orthorhombic LaScLu$_{2}$S$_{6}$ in Pmn2$_{1}$ / MS1 / computed energy band gap: 2.4 eV